Calculated properties

* K2In2IBr5 (P1): HSE06 computed VBM–CBM gap 2.11 eV
* Ca2NF (Fd-3m): r2SCAN+D3(BJ) computed VBM–CBM gap 2.31 eV
* InGaSeTe (P63mc), sheet, 2 layers: r2SCAN+D3(BJ) computed VBM–CBM gap 1.45 eV
* Co2AgAl2 (I4/mmm): r2SCAN computed VBM–CBM gap 0.00 eV
* (110) Ti2WCu surface (P4/mmm), 8.9 Å thin film: vdW-DF2 computed VBM–CBM gap 0.00 eV
* (110) Sr4Mg5La surface (P4/mmm), 11.5 Å thin film: r2SCAN computed VBM–CBM gap 0.00 eV
* CsSnBiI6 (P-31c): TASK computed VBM–CBM gap 3.08 eV
* tellurium disulfide (C2): sX-LDA (remark: doubtful: the step to a band edge, which was taken from another method's bands, may not hold here) computed VBM–CBM gap 1.67 eV